First-principles data

magnesium orthosilicate (Mg₂SiO₄) [Fd3̄m, #227], Hf at the Mg position, on 1 of 8 sublattice sites | GGA-PBEsol | substitution energy 2.91 eV